compound & space group & case & theory & remark & result \\
\hline
bixbyite indium(III) oxide & Ia-3 & Fe$_\text{i}$ diffusion, path: the lowest for long-range travel, charge +2 & r²SCAN & a rival form or path lies close; not checked against measurements & migration volume (positive if pressure raises the barrier) 3.9 Å3 \\
gallium(III) arsenide & - & vacancy-mediated silicon diffusion on the gallium sublattice, path: the lowest for long-range travel, charge -2 & GGA-PBEsol & the same calculation in r2SCAN missed its lab check & migration volume (positive if pressure raises the barrier) -1.0 Å3; biaxial strain sensitivity of the activation energy for migration, (001) plane, tension positive, signed minimum over orientations -41 meV/%; highest slope of migration energy vs. tensile biaxial strain in the (001) plane among hop orientations 96 meV/%; smallest signed change in migration barrier per unit tensile strain over all orientations, uniaxial stress along [110] -23 meV/%; maximum strain derivative of the migration barrier over orientations, uniaxial stress along [110] (tensile strain positive) 57 meV/% \\
4H-silicon carbide & P6$_3$mc & Cu$_\text{i}$ diffusion, path: the lowest for long-range travel, charge +1 & GGA-PBEsol & a rival form or path lies close; not checked against measurements & migration volume (positive if pressure raises the barrier) 1.8 Å3; biaxial strain sensitivity of the activation energy for migration, (001) plane, tension positive -14 meV/%; smallest signed change in migration barrier per unit tensile strain over all orientations, uniaxial stress along [100] -45 meV/%; maximum strain derivative of the migration barrier over orientations, uniaxial stress along [100] (tensile strain positive) 14 meV/% \\
HZO & Pc & Fe$_\text{i}$ diffusion, an ordered alloy, path: the lowest for long-range travel along one line, charge +3 & GGA-PBEsol & a change of spin could lower the barrier; a rival form or path lies close; not checked against measurements & migration volume (positive if pressure raises the barrier) -3.1 Å3 \\
elemental silver & - & vacancy-mediated palladium diffusion on the silver sublattice, path: the lowest for long-range travel & RPBE & a rival form or path lies close; the same calculation in PBEsol missed its lab check & migration volume (positive if pressure raises the barrier) 4.1 Å3; biaxial strain sensitivity of the activation energy for migration, (111) plane, tension positive, signed minimum over orientations -22 meV/%; highest slope of migration energy vs. tensile biaxial strain in the (111) plane among hop orientations -21 meV/%; smallest signed change in migration barrier per unit tensile strain over all orientations, uniaxial stress along [100] -50 meV/%; maximum strain derivative of the migration barrier over orientations, uniaxial stress along [100] (tensile strain positive) 20 meV/% \\
aluminum & - & B$_\text{i}$ diffusion, path: the lowest for long-range travel & r²SCAN & the same calculation in PBEsol missed its lab check & migration volume (positive if pressure raises the barrier) 4.4 Å3; biaxial strain sensitivity of the activation energy for migration, (111) plane, tension positive, signed minimum over orientations -105 meV/%; highest slope of migration energy vs. tensile biaxial strain in the (111) plane among hop orientations 45 meV/%; smallest signed change in migration barrier per unit tensile strain over all orientations, uniaxial stress along [100] -47 meV/%; maximum strain derivative of the migration barrier over orientations, uniaxial stress along [100] (tensile strain positive) 68 meV/% \\
diamond-cubic Ge & Fd-3m & Ta migration by the interstitial mechanism, path: the lowest for long-range travel, charge +1 & GGA-PBEsol & the same calculation in r2SCAN missed its lab check & migration volume (positive if pressure raises the barrier) 16.3 Å3; biaxial strain sensitivity of the activation energy for migration, (001) plane, tension positive, signed minimum over orientations -109 meV/%; highest slope of migration energy vs. tensile biaxial strain in the (001) plane among hop orientations -66 meV/%; smallest signed change in migration barrier per unit tensile strain over all orientations, uniaxial stress along [110] -99 meV/%; maximum strain derivative of the migration barrier over orientations, uniaxial stress along [110] (tensile strain positive) -6 meV/% \\
o-hafnia & Pca2$_1$ & vacancy-mediated carbon diffusion on the oxygen sublattice, path: the lowest for long-range travel along one line, charge 0 & HSE & a rival form or path lies close; not checked against measurements & migration volume (positive if pressure raises the barrier) 5.6 Å3; biaxial strain sensitivity of the activation energy for migration, (001) plane, tension positive -211 meV/%; strain sensitivity of the diffusion (migration) barrier, ∂E$_m$/∂ε, uniaxial stress along [100], tension positive -91 meV/% \\